| formula | system | functional | remark | quadrupole coupling C_Q of ¹⁷O [MHz] |
|---|---|---|---|---|
| InGaZnO4 in the amorphous phase | O atom (bonded to 2 In and 2 Ga; 2.55 Å from the defect) at an O vacancy holding two H (charge 0; as two H on metals; the missing O was bonded to 3 In and 1 Zn; nearest metals In at 1.8 Å, Zn at 2.0 Å, In at 2.2 Å, In at 2.6 Å and Ga at 3.5 Å) | HSE06 on r2SCAN geometries | such values missed their lab check; a learned potential made the glass; includes a lasting rearrangement of the glass | -1.06 |